Simulation summary

SnTiC<sub>2</sub> in R-3m, no. 166, under 1.5 GPa
functional: DFT (PBEsol)
dilatation ΔV/V: -0.699 %

Si<sub>5</sub>C<sub>3</sub>Ge<sub>2</sub> in I-4m2, no. 119, under 4.5 GPa
functional: DFT (PBE)
dilatation ΔV/V: -3.179 %

hcp Ir, under 15 GPa
functional: DFT (r2SCAN)
dilatation ΔV/V: -3.587 %

SnWO<sub>5</sub> in I4mm, no. 107, under 3 GPa
functional: DFT (PBE)
dilatation ΔV/V: -2.780 %

GeMo<sub>3</sub>C<sub>3</sub>Sn in P3m1, no. 156, under 20 GPa
functional: DFT (PBE)
dilatation ΔV/V: -11.51 %

NiAs-type CrSb, under 15 GPa
functional: DFT (PBEsol)
dilatation ΔV/V: -11.50 %

SrSiSb in R3, no. 146, under 1.5 GPa
functional: DFT (PBEsol)
dilatation ΔV/V: -3.335 %

Sr<sub>2</sub>AlTaO<sub>6</sub> in P4/mmm, no. 123, under 4 GPa
functional: DFT (r2SCAN)
dilatation ΔV/V: -2.037 %

NbN in P6<sub>3</sub>mc, no. 186, under 3 GPa
functional: DFT (PBEsol)
dilatation ΔV/V: -1.258 %

HfSi in P6<sub>3</sub>/mmc, no. 194, under 6 GPa
functional: DFT (PBE)
dilatation ΔV/V: -4.891 %

SrTi<sub>2</sub>SnO<sub>6</sub> in P4/mmm, no. 123, under 1.5 GPa
functional: DFT (r2SCAN)
dilatation ΔV/V: -0.770 %

GeSb<sub>2</sub>Te<sub>4</sub> in I-4m2, no. 119, under 2 GPa
functional: DFT (PBEsol)
dilatation ΔV/V: -3.820 %

GeSi<sub>5</sub> in P3m1, no. 156, under 3 GPa
functional: DFT (PBEsol)
dilatation ΔV/V: -3.070 %

Ba3SrNb2O9 in P63/mmc, at 6 GPa
functional: DFT (PBE)
dilatation ΔV/V: -6.162 %

ZrTiSe<sub>4</sub> in P-4m2, no. 115, under 1.5 GPa
functional: DFT (PBEsol)
dilatation ΔV/V: -1.665 %

YLuGa2O6 in I-42m, at 7.5 GPa
functional: DFT (PBE)
dilatation ΔV/V: -3.908 %

KBiTi<sub>2</sub>O<sub>6</sub> in P4/mmm, no. 123, under 10 GPa
functional: DFT (PBEsol)
dilatation ΔV/V: -4.675 %

Ba2LaRuO6 in R-3, at 2.5 GPa
functional: DFT (PBE)
dilatation ΔV/V: -1.962 %

Cd<sub>3</sub>SeTe<sub>2</sub> in I-4m2, no. 119, under 4.5 GPa
functional: DFT (PBEsol)
dilatation ΔV/V: -7.923 %

La<sub>2</sub>FeTiO<sub>6</sub> in P4/mmm, no. 123, under 6 GPa
functional: DFT (PBE)
dilatation ΔV/V: -3.291 %

GeYSbS<sub>4</sub> in I-4m2, no. 119, under 1 GPa
functional: DFT (PBEsol)
dilatation ΔV/V: -1.423 %

AgCuAl in P3m1, at 3 GPa
functional: DFT (r2SCAN)
dilatation ΔV/V: -2.388 %

hcp Sc, under 4.5 GPa
functional: DFT (PBE)
dilatation ΔV/V: -7.087 %

Cr<sub>2</sub>PAs in P-6m2, no. 187, under 6 GPa
functional: DFT (PBE)
dilatation ΔV/V: -5.297 %